Computed values

[r2SCAN+rVV10] wurtzite Al0.67Sc0.33N with substitutional Be (4.17% of cations) and substitutional O (4.17% of anions), zero external stress, random alloy modelled by one Al30Sc16Be2N46O2 SQS (remark: this method missed its lab check): kt^2 = 22.3 %
[r2SCAN] wurtzite GaN alloyed with Zn and Zr at 8.33% and 8.33% of the cation sites, respectively, (0001) thin film under 0% biaxial strain, one quasirandom Ga40Zn4Zr4N48 supercell (remark: not checked against measurements): kt^2 = 3.2 %
[PBEsol] wurtzite AlN doped with 33.3% Sc on the cation sites, with the dopants aligned in continuous columns along the c axis, σ = 0, Al32Sc16N48 supercell (remark: the same calculation in r2SCAN+rVV10 missed its lab check): kt^2 = 20.9 %
[PBEsol] wurtzite Al0.75Sc0.25N doped with Zr (6.25% of cation sites), charge-compensated by cation vacancies (2.08% of cation sites), (0001) thin film under +2% biaxial strain, one quasirandom Al32Sc12Zr3N48 supercell (remark: the same calculation in r2SCAN+rVV10 missed its lab check; functionals disagree widely): kt^2 = 42.6 %
[LDA] wurtzite-type AlN with gadolinium substituted on 8.33% of the cation sites, (0001) thin film under +1% biaxial strain, one quasirandom Al44Gd4N48 supercell (remark: the same calculation in r2SCAN+rVV10 missed its lab check): kt^2 = 12.1 %
[r2SCAN] wurtzite-type GaN with lutetium substituted on 33.3% of the cation sites, (0001) thin film under -1% biaxial strain, one quasirandom Ga32Lu16N48 supercell (remark: not checked against measurements): kt^2 = 6.5 %
[PBEsol] wurtzite AlN alloyed with Mg and Si at 8.33% and 8.33% of the cation sites, respectively, (0001) thin film under 0% biaxial strain, one quasirandom Al40Mg4Si4N48 supercell (remark: the same calculation in r2SCAN+rVV10 missed its lab check): kt^2 = 7.7 %
[PBEsol] wurtzite AlN with Sc on 16.7% of the cation sites, (0001) film at +2% biaxial strain, one quasi-random Al40Sc8N48 cell (remark: the same calculation in r2SCAN+rVV10 missed its lab check): kt^2 = 24.1 %
[PBEsol] wurtzite GaN alloyed with Mg and Si at 16.7% and 16.7% of the cation sites, respectively, (0001) thin film under -2% biaxial strain, one quasirandom Ga32Mg8Si8N48 supercell (remark: not checked against measurements): kt^2 = 1.1 %
[r2SCAN+rVV10] wurtzite GaN alloyed with Mg and Zr at 16.7% and 16.7% of the cation sites, respectively, (0001) thin film under 0% biaxial strain, one quasirandom Ga32Mg8Zr8N48 supercell (remark: not checked against measurements): kt^2 = 10.3 %
[HSE06] wurtzite AlN alloyed with Sr and Ge at 12.5% and 12.5% of the cation sites, respectively, zero external stress, random alloy modelled by one Al36Sr6Ge6N48 SQS (remark: the same calculation in r2SCAN+rVV10 missed its lab check): kt^2 = 4.4 %
[r2SCAN] wurtzite AlN:O with 6.25% anion-site substitution and 2.08% of cation sites vacant for charge compensation, (0001)-oriented film, -1% biaxial strain, Al47N45O3 supercell (remark: the same calculation in r2SCAN+rVV10 missed its lab check): kt^2 = 4.8 %